## TaVO5(100) covered by Na(110)
r²SCAN+rVV10 results
shortest distance across: 2.19 Å
interface dipole: -3.06 eV

## film of ZnPtF6(01-12) on rhombohedral Al2O3(0001)
r²SCAN+rVV10 with HSE06 band edges results
valence offset (film less substrate): -1.20 eV
conduction offset (film less substrate): -5.13 eV

## orthorhombic CaSnO3(100) covered by YRh2(100)
r²SCAN+rVV10 results
shortest distance across: 2.12 Å
interface dipole: -1.49 eV

## molybdenum mononitride (P6_3/mmc, no. 194)
r²SCAN results
net moment: 0.00 μB per atom

## Te2O5(100) covered by Ru(0001), coincidence cell 2
r²SCAN+rVV10 results
shortest distance across: 1.96 Å
interface dipole: -1.92 eV

## ordered CdTe0.25S0.75 (P-43m, no. 215)
r²SCAN, for its lowest face results
surface energy: 0.36 J/m²

## Li2AcPd3 (P6/mmm, no. 191)
r²SCAN, harmonic results
lowest optical phonon at Γ (negative if imaginary) by r2SCAN: 28 cm⁻¹
highest phonon at Γ without the LO shift by r2SCAN: 446 cm⁻¹
lowest phonon among the waves that double the cell (negative if imaginary) by r2SCAN: 16 cm⁻¹
most imaginary phonon (negative, or 0 if there is none) by r2SCAN: 0 cm⁻¹
top of the phonon spectrum by r2SCAN: 454 cm⁻¹
mean phonon frequency by r2SCAN: 191 cm⁻¹

## BeSe(110) covered by CaS(100)
r²SCAN+rVV10 results
work of separation: 0.295 J/m²
shortest distance across: 2.12 Å
interface dipole: -0.978 eV

## wurtzite zinc(II) oxide, (21-30) facet
r²SCAN results
surface energy: 1.17 J/m²

## SrSb2O6(10-11) covered by Pd(111)
r²SCAN+rVV10 with HSE06 band edges results
remark: this method failed a lab check: a barrier's change between two metals on one substrate
electron barrier: 1.54 eV
hole barrier: 3.31 eV

## Pt(001) coating on CaO(001) (rock salt structure)
r²SCAN+rVV10 results
spacing: 2.44 Å

## Ti6Ge5(110) covered by HfRu(100)
r²SCAN+rVV10 results
work of separation: 4.23 J/m²
shortest distance across: 2.34 Å
contact potential: -0.799 eV